Si(100)-(2×1), with one Cl on each dimer atom, Si2H6 adsorbed, 1.18 nm² cell, gas at 10 Pa / transition-state theory on ωB97M-V//r2SCAN+rVV10 (remark: not checked against measurements; a lower, reacted state exists) / base-10 logarithm of the equilibrium fractional coverage of the intact adsorbate at 250 °C, without reactions: -8.7
amorphous Si3N4 with 4.3 NH2 and 4.3 NH per nm², 1,3-diisopropylimidazol-2-ylidene adsorbed, 2.33 nm² cell, gas at 10 Pa / transition-state theory on HSE06-D3(BJ)//r2SCAN+rVV10 (remark: not checked against measurements; one patch of a glass that a learned potential made; the slab has a lower form) / base-10 logarithm of the equilibrium fractional coverage of the intact adsorbate at 250 °C, without reactions: -2.7
clean ruthenium (0001) surface, HfCl4 adsorbed on a full inhibitor layer of acetylacetone (enol) (bound by Hacac → C5H7O2* + ½ H2; 2.5 per nm²), 1.57 nm² supercell, gas pressure 10 Pa / transition-state theory on optB88-vdW//r2SCAN+rVV10 (remark: not checked against measurements; with estimated vibrations) / base-10 logarithm of the equilibrium fractional coverage of the intact adsorbate at 250 °C, without reactions: -1.9
bare W(110), (cyclopentadienyl)tris(dimethylamido)hafnium adsorbed on a full inhibitor layer of trimethoxy(propyl)silane (bound by Si(nPr)(OMe)3 → SiC5H13O2* + CH2O* + ½ H2; 2.0 per nm²), less one molecule per cell,, 1.48 nm² cell, gas at 10 Pa / transition-state theory on r2SCAN+rVV10 (remark: not checked against measurements; the reference layer relaxed to a lower form; with estimated vibrations) / base-10 logarithm of the equilibrium fractional coverage of the intact adsorbate at 250 °C, without reactions: -1.4
amorphous Al2O3 with 7.2 OH per nm², isopropanol adsorbed, 1.11 nm² cell, gas at 10 Pa / transition-state theory on ωB97M-V//r2SCAN+rVV10 (remark: not checked against measurements; one patch of a glass that a learned potential made; the slab has a lower form) / base-10 logarithm of the equilibrium fractional coverage of the intact adsorbate at 250 °C, without reactions: -1.8
TiN(111), with a full layer of O in the places of the next N, and H on one O in three, MoF6 adsorbed, 0.93 nm² cell, gas at 10 Pa / transition-state theory on optB88-vdW//r2SCAN+rVV10 (remark: not checked against measurements; includes a rearrangement of the surface) / base-10 logarithm of the equilibrium fractional coverage of the intact adsorbate at 250 °C, without reactions: 0.0
amorphous HfO₂ surface bearing 6.7 OH groups per nm², HfI4 adsorbed on a full inhibitor layer of butylphosphonic acid (bound by BuPO3H2 + OH* → PC4H10O3* + H2O; 3.3 per nm²), less one molecule per cell,, 1.19 nm² supercell, gas pressure 10 Pa / transition-state theory on HSE06-D3(BJ)//r2SCAN+rVV10 (remark: not checked against measurements; one patch of a glass that a learned potential made; with estimated vibrations) / base-10 logarithm of the equilibrium fractional coverage of the intact adsorbate at 250 °C, without reactions: 0.0
clean molybdenum (110) surface, bis(ethylcyclopentadienyl)ruthenium adsorbed on a full inhibitor layer of butanal (bound by butanal → C4H7O* + ½ H2; 5.9 per nm²), less one molecule per cell,, 1.54 nm² supercell, gas pressure 10 Pa / transition-state theory on rev-vdW-DF2//r2SCAN+rVV10 (remark: not checked against measurements; with estimated vibrations) / base-10 logarithm of the equilibrium fractional coverage of the intact adsorbate at 250 °C, without reactions: -9.3
amorphous WO₃ surface bearing 4.1 OH groups per square nanometer, a model of the native oxide on W metal, bis(ethylcyclopentadienyl)ruthenium adsorbed on a full inhibitor layer of acetic acid (bound by AcOH + OH* → C2H3O2* + H2O; 3.4 per nm²), less one molecule per cell,, 1.46 nm² supercell, gas pressure 10 Pa / transition-state theory on r2SCAN+rVV10 (remark: not checked against measurements; its electronic state is in doubt; one patch of a glass that a learned potential made; with estimated vibrations) / base-10 logarithm of the equilibrium fractional coverage of the intact adsorbate at 250 °C, without reactions: -5.6
amorphous SiO₂ surface bearing 4.1 OH groups per nm², WCl5 adsorbed on a full inhibitor layer of (dimethylamino)trimethylsilane (bound by SiMe3(NMe2) + H* → SiC3H9* + C2H7N; 2.8 per nm²), less one molecule per cell,, 1.45 nm² supercell, gas pressure 10 Pa / transition-state theory on HSE06-D3(BJ)//r2SCAN+rVV10 (remark: not checked against measurements; one patch of a glass that a learned potential made; the slab has a lower form; with estimated vibrations) / base-10 logarithm of the equilibrium fractional coverage of the intact adsorbate at 400 °C, without reactions: -6.5
Cu2O(100) with 5.6 bridging OH per nm² (a model of copper's native oxide), H2O adsorbed on a full inhibitor layer of aniline (bound by aniline + OH* → C6H6N* + H2O; 4.2 per nm²), 1.43 nm² cell, gas at 10 Pa / transition-state theory on optB88-vdW//r2SCAN+rVV10 (remark: r2SCAN+rVV10 missed its lab check on layers' densities and losses) / base-10 logarithm of the equilibrium fractional coverage of the intact adsorbate at 250 °C, without reactions: -8.0
bare Cu(111), bis(ethylcyclopentadienyl)ruthenium adsorbed on a full inhibitor layer of HCOOH (bound by HCOOH → CHO2* + ½ H2; 6.7 per nm²), 1.48 nm² cell, gas at 10 Pa / transition-state theory on rev-vdW-DF2//r2SCAN+rVV10 (remark: not checked against measurements; with estimated vibrations) / base-10 logarithm of the equilibrium fractional coverage of the intact adsorbate at 250 °C, without reactions: -7.1
amorphous TiO₂ surface bearing 4.1 OH groups per nm², tetrakis(dimethylamido)hafnium adsorbed on a full inhibitor layer of bis(dimethylamino)dimethylsilane (bound by SiMe2(NMe2)2 + H* → SiC4H12N* + C2H7N; 2.0 per nm²), 1.46 nm² supercell, gas pressure 10 Pa / transition-state theory on rev-vdW-DF2//r2SCAN+rVV10 (remark: not checked against measurements; one patch of a glass that a learned potential made; with estimated vibrations) / base-10 logarithm of the equilibrium fractional coverage of the intact adsorbate at 250 °C, without reactions: -8.8
a-MoO₃ surface (4.1 OH nm⁻²) representing the native oxide of molybdenum, methoxo(methyl)bis(methylcyclopentadienyl)hafnium adsorbed, 1.46 nm² supercell, gas pressure 10 Pa / transition-state theory on optB88-vdW//r2SCAN+rVV10 (remark: not checked against measurements; a lower, reacted state exists; an electron probably moves on adsorption; one patch of a glass that a learned potential made) / base-10 logarithm of the equilibrium fractional coverage of the intact adsorbate at 250 °C, without reactions: -3.0